r²SCAN run on TaWMo2N4 [P3m1] finished: calculated band gap = 0.00 eV